compound & symmetry & case & theory & remark & result \\
\hline
interstitial hydrogen in amorphous indium tungsten zinc oxide (In:W:Zn = 3:1:2) & - & 155-atom supercell, sample 6 & HSE06 + transition-state theory with r2SCAN prefactors & a learned potential made the glass; the activation energy is too high, to judge by measurements on In-Ga-Zn oxides & activation energy of the defect's diffusivity (charge +1, 100 to 400 °C) 1.16 eV; log10 of the diffusivity's Arrhenius prefactor in cm²/s (charge +1, 100 to 400 °C) -1.3 \\
low-density amorphous InGaZnO$_{4}$ (5.24 g/cm³) & - & Zn atom (neighbours O at 1.95, 2.03 and 2.09 Å; H at 1.53 Å; nearest metal Zn at 2.96 Å; 1.53 Å from the defect) at an O vacancy with one H 4.2 Å away (charge -1; as H on metal; the missing O was bonded to 2 In and 1 Zn; the metals nearest to the vacant site are In at 1.6 Å, In at 1.8 Å, Zn at 2.2 Å, Zn at 2.6 Å and In at 3.4 Å) & r2SCAN ΔSCF & not checked against measurements; a learned potential made the glass; metals trap two of the electrons, and in HSE06 such forms are almost never as stable as charge +1; without the cell's charged background, about 0.2 eV higher per unit of positive charge & core-level Zn 2p binding-energy shift (relative to its element's mean in the defect-free film) 0.18 eV \\
theta-Al$_{2}$O$_{3}$ & - & substitutional Hf on the Al site next to an O monovacancy, charge 0, spin 1/2, on the Al site with 6 O at a mean 1.93 Å and the O site with 3 Al at a mean 1.79 Å, about Cs symmetry, nucleus: O with 3 Al at 1.78 to 1.87 Å, 3.95 Å from the atom with the most spin, mean of 2 alike & r2SCAN on HSE06 geometries & in a test radical the isotropic part was over 25% off the all-electron value & isotropic ¹⁷O hyperfine coupling a 1.65 MHz; axial ¹⁷O hyperfine coupling b (A∥ = a + 2b) -1.06 MHz \\
indium gallium oxide (amorphous, 2 In per 1 Ga) & - & O atom (bonded to 2 In and 2 Ga at 1.93 to 2.20 Å), no defects, quench #5 & r2SCAN with semicore states & such values missed their lab check; a learned potential made the glass & quadrupole coupling C_Q of ¹⁷O 1.34 MHz \\
zinc-blende GaAs & F-43m & Mg on Ga's site next to interstitial H, in its lowest form at each charge & DD-r2SCAN & the pair may not be bound & lowest principal value of the elastic dipole (positive if it expands the crystal) (charge -2, Fermi level at the valence band top) 2.0 eV; middle principal value of the elastic dipole (positive if it expands the crystal) (charge -2, Fermi level at the valence band top) 6.1 eV; highest principal value of the elastic dipole (positive if it expands the crystal) (charge -2, Fermi level at the valence band top) 6.4 eV \\
copper thermal ALD on Cu(111), metal precursor [CuI]3, second reactant NH$_{3}$, third reactant H$_{2}$ & - & doses: 10 Pa for 2 s then 100 Pa for 10 s then 100 Pa for 10 s, with 5 s purges & a mean-field microkinetic model on rev-vdW-DF2 (worse than guessing on published processes) & this model missed its lab check; growth may be false or begin too cold, as the functionals may put it too far downhill; rests on which adsorbates are assumed to crowd each other & lowest temperature of the ALD window (scanned from 50 to 400 °C) 275 °C; highest temperature of the ALD window (scanned from 50 to 400 °C) 300 °C \\
beta-N$_{4}$Si$_{3}$ & - & substitutional O on the N site next to a N monovacancy, first N site 3-coordinate by Si, mean 1.73 Å, second N site 3-coordinate by Si, mean 1.74 Å, spin-only moments 0 μB (charge 0) and 1 μB (charge -1), charge 0 in a higher-lying local minimum & r²SCAN & this method missed its lab check & transition level above valence band (0/-1) 2.60 eV; transition level below conduction band (0/-1) 2.39 eV \\
Si$_{0.5}$Ge$_{0.5}$(100)(2×1) with one Cl per dimer atom & - & etch step Cl(g) → Cl (on its neighbour Si), with none of the surface's bonds parted (the first reaction of Cl• near the Si-Si back bond of (*GeCl)(*Si)2SiCl), near the site: one Si atom starts bonded to Si at 2.35, Ge at 2.38, Ge at 2.40, Ge at 2.40 Å, 1.22 nm² cell & r2SCAN+rVV10 & this method missed its lab check on barriers; another bond may react more easily; its electronic state is in doubt; one random arrangement of the alloy; semilocal DFT tends to lower or remove radicals' barriers; the etchant has already bound at the start; the saddle may be that of another motion; without the halogen atom's spin-orbit coupling & transition-state energy (relative to the separated reactants) -1.55 eV \\
rhombohedral BaTiO3 & R3m & Mo on Ba's site & r2SCAN with HSE06 band edges & a charge may not be stable & zero phonon line (hole capture at charge +3) 2.06 eV; relaxation energy (hole capture at charge +3) 0.88 eV; mean phonon energy (hole capture at charge +3) 68 meV; lower bound on the Huang Rhys factor (hole capture at charge +3) 12.9; classical barrier to nonradiative capture (hole capture at charge +3) 0.39 eV; emission width at 300 K (hole capture at charge +3) 0.62 eV \\
the reaction N2H4* → 2 NH2* on Ru(0001) precovered with 1.3 cod per nm² & - & 1.59 nm² cell, cod: 1,5-cyclooctadiene & rev-vdW-DF2 & not checked against measurements & reaction energy (each species adsorbed separately) -1.77 eV \\
gas-phase ion-pair formation e⁻ + TeMe(NHtBu) → TeMe⁻ + NHtBu⁺ (rearranged) + e⁻ & - & - & PBE0-D3(BJ)//ωB97X-D3(BJ) & not checked against measurements & thermochemical threshold energy at 0 K 5.31 eV \\
GaN & F$\bar{4}$3m, cubic & under [100] uniaxial tensile stress & r²SCAN & - & transverse strain (perpendicular to the load and to [010], at 30% tensile strain) -5.3 %; transverse strain (perpendicular to the load and to [010], at 32.5% tensile strain) -5.4 % \\
AlF$_{2}$I(ads) → AlF$_{2}$(ads) + I(ads) on Al-terminated D023-ZrAl$_{3}$(110) & - & - & harmonic transition-state theory on RPBE//rev-vdW-DF2 & - & log10 of the forward rate constant in s⁻¹ (200 °C) 12.2; log10 of the forward rate constant in s⁻¹ (300 °C) 12.3; log10 of the forward rate constant in s⁻¹ (400 °C) 12.4; log10 of the backward rate constant in s⁻¹ (300 °C, per site at unit coverages) 10.9; log10 of the reaction probability per collision from the gas (300 °C) 0.0 \\
adsorbed CHCHCCHCHCHCO on Rh(100) & - & - & rev-vdW-DF2 & - & shortest bond from adsorbate C to surface Rh 2.00 Å; shortest bond from adsorbate O to surface Rh 2.18 Å; longest C-C bond length within the adsorbate 1.46 Å; C-O bond length within the adsorbate 1.34 Å \\
extra hydrogen atom in an interstitial position near the boundary between HfO$_{2}$ (amorphous) and WS$_{2}$ (monolayer) & - & monolayer WS$_{2}$, 0.4 Å from interface 2, O CN = 1 at q = +1, Hf CN = 1 at q = -1 & TASK & one site in one model; one charge is only metastable; the same calculation in HSE06 missed its lab check & transition level above valence band of monolayer WS2 (+1/0) 4.20 eV; transition level above valence band of monolayer WS2 (+1/-1) 2.60 eV \\
B3-type GaN with cation-site occupancies of 4.17% Be and 4.17% Hf & - & zero external stress, random alloy modelled by one Ga$_{44}$Be$_{2}$Hf$_{2}$N$_{48}$ SQS & r2SCAN+rVV10 & - & volume per cation site 22.62 Å³ \\
NiSi$_{2}$ & Fm$\bar{3}$m, cubic & interstitial Li atom & RPBE on r2SCAN geometries & not checked against measurements & solution energy (against bulk Li) 0.47 eV \\
cubic diamond (C) & - & substitutional Ir, net charge -1 e & r2SCAN + T-matrix & not checked against measurements & lowest resonant phonon-scattering frequency (sharp or broad, from the scattering phase shifts) 4.7 THz \\
Si(100)-(2×1), with one Br on each dimer atom & - & one impact of a neutral 75 eV Ar atom, incident along the normal, aimed at a point 0.1 Å from the highest Si atom, on a line that passes 0.77 Å from Br 2.1 Å above the top and 0.10 Å from Si at the top, slab at 0 K, depths below the host's highest atom, negative above it & r2SCAN molecular dynamics & the total energy wasn't well conserved; one trajectory, not a mean & kinetic energy of the slab (at 19.6 fs) 22.24 eV; kinetic energy of the slab (at 24.7 fs) 32.73 eV; kinetic energy of the slab (at 66.2 fs) 44.34 eV; kinetic energy of the slab (at 154 fs) 30.88 eV; kinetic energy of the slab (at 212.4 fs) 17.09 eV; kinetic energy of the slab (at 293.4 fs) 18.50 eV \\
Ir & Fm$\bar{3}$m, cubic & (210) surface, 15.5 Å thick slab, relaxed (1×1) surface, cleaved between atomic layers 0.86 Å apart, Ir atom 2.42 Å below the topmost atom & r²SCAN & - & outward displacement from the bulk site -0.01 Å; lateral displacement from the bulk site 0.03 Å; Bader charge 0.06 e; shortest Ir-Ir distance 2.58 Å \\
a parallel bilayer of WSi2N4 sliding from AbBcBbA BcCaCcB to AbBcBbA CaAbAaC stacking & - & under a vertical pressure of 8 GPa, sites lettered from the bottom, anions in capitals & LDA & not checked against measurements & energy of a shear domain wall (Frenkel-Kontorova model) 2.888 eV/nm; energy of a tensile domain wall (Frenkel-Kontorova model) 4.855 eV/nm; width of a tensile domain wall (Frenkel-Kontorova model) 6.73 nm \\
amorphous In-Zn oxide (In:Zn = 1:2) & - & O atom (bonded to 2 In and 2 Zn; to 3 In and 2 Zn without the defect; 3.07 Å from the defect) at an O vacancy (charge 0; the missing O was bonded to 2 In and 1 Zn; nearest metals In at 1.6 Å, Zn at 1.6 Å, In at 2.1 Å, Zn at 2.9 Å and Zn at 3.2 Å) & LAK on r2SCAN geometries & such values missed their lab check; a learned potential made the glass & quadrupole coupling C_Q of ¹⁷O -1.93 MHz \\
interstitial H near the interface of SiO2 on relaxed Si0.25Ge0.75(001) & - & 5.7 Å into the amorphous SiO2 from interface 2, bonded to 1 O at charge +1, bonded to 1 Si at charge -1 & HSE06 & one site in one model; its depth differs with its charge; this method missed its lab check; includes rebonding & mass-weighted displacement ΔQ between the charge states (+1/-1) 7.4 amu^½ Å \\
single Cd atom on freestanding 1H-MoSe$_{2}$ monolayer with an Se divacancy formed by removing the top and bottom Se atoms of one column & - & - & HSE06+rVV10 on r2SCAN+rVV10 geometries & not checked against measurements; assumes that the spin changes freely & barrier to pass through the sheet from where it lands 1.35 eV \\